DFT results

Calculations on Sb₂SeSTe (space group Pm, no. 6) with PET-OMat-S+D3(BJ) (machine-learned potential) yield a formation energy of -0.25 eV/atom.

With SevenNet-l3i5 (machine-learned potential), we obtain for PdSe2 (space group Pa-3) a formation energy of -0.25 eV/atom.

Calculations on BaSrAlNbO₆ (space group I4/mmm, no. 139) with DFT-PBE (remark: doubtful: it includes the strain energy of another functional's geometry) yield a formation energy of -2.89 eV/atom.

Calculations on InGaSe₂ (space group R3m, no. 160) with PET-OMat-S+D3(BJ) (machine-learned potential) yield a formation energy of -0.50 eV/atom.

Calculations on ZrSe2 (space group P63/mmc) with DFT (LDA) (remark: doubtful: it includes the strain energy of another functional's geometry) yield a formation energy of -1.20 eV/atom.

Calculations on antifluorite diiridium phosphide with RPBE (remark: doubtful: it includes the strain energy of another functional's geometry) yield a formation energy of -0.32 eV/atom.

Calculations on a sheet of TiSSe (space group P63mc) (1 layer) with PBE+D3(BJ) yield a formation energy of -1.17 eV/atom.

With DFT (LDA), we obtain for L21 NbRu₂Al a formation energy of -0.64 eV/atom.

With DFT-r2SCAN, we obtain for BaPbCaWO6 (space group I-4) a formation energy of -2.61 eV/atom.

When VP (P63/mmc) is measured, the formation enthalpy is -255.2 kJ/mol, or -1.322 eV/atom (298 K). With DFT-PBE, we obtain for NiAs-type vanadium phosphide (space group P6₃/mmc, no. 194) (remark: doubtful: it includes the strain energy of another functional's geometry) a formation energy of -0.83 eV/atom.

Calculations on Zr₅CN₄ (space group I4/mmm, no. 139) with DFT (LDA) (remark: doubtful: it includes the strain energy of another functional's geometry) yield a formation energy of -2.00 eV/atom.

With rev-vdW-DF2, we obtain for B2 NiMn (space group Pm-3m, no. 221) (remark: doubtful: it includes the strain energy of another functional's geometry) a formation energy of 0.04 eV/atom.

With SCAN, we obtain for Sb₄S₃Se₃ (space group Pm, no. 6) (remark: doubtful: it includes the strain energy of another functional's geometry) a formation energy of -0.25 eV/atom.

With SevenNet-0 (machine-learned potential), we obtain for PbSnO₂ (space group P2₁/m, no. 11) (remark: doubtful: it includes the strain energy of another functional's geometry) a formation energy of -1.26 eV/atom.

In experiments on PbI2 (CdI2 type, P-3m1), the formation enthalpy is -41.85 kcal/mol (298 K). With PET-OMAD-S+D3(BJ) (machine-learned potential), we obtain for 6R-lead iodide (space group R-3m, no. 166) a formation energy of -0.92 eV/atom.

Calculations on CrFeTe₂ (space group P3m1, no. 156) with PET-OMat-S (machine-learned potential) yield a formation energy of 0.01 eV/atom.

With PBE+D3(BJ), we obtain for Sn₄Se₅S₃ (space group Cm, no. 8) a formation energy of -0.42 eV/atom.

Calculations on HfSnS₂Se₂ (space group Pm, no. 6) with DFT (LDA) (remark: doubtful: it includes the strain energy of another functional's geometry) yield a formation energy of -0.91 eV/atom.

Calculations on Cs₂Pd₃Se₄ (space group Fmmm, no. 69) with DFT (LDA) yield a formation energy of -0.75 eV/atom.

Calculations on In4GaAs5 (space group Imm2) with SevenNet-0 (machine-learned potential) yield a formation energy of -0.25 eV/atom.

With PET-OMat-S (machine-learned potential), we obtain for Ga4Al2As5N (space group Pm) a formation energy of -0.35 eV/atom.

With SevenNet-0 (machine-learned potential), we obtain for InGa2N3 (space group Cmc21) a formation energy of -0.30 eV/atom.

With DFT-PBEsol, we obtain for SnSi₂C₃ (space group Cmc2₁, no. 36) a formation energy of 0.09 eV/atom.

With optB86b-vdW, we obtain for Sn₃Si₂Ge (space group I-4m2, no. 119) (remark: doubtful: it includes the strain energy of another functional's geometry) a formation energy of 0.14 eV/atom.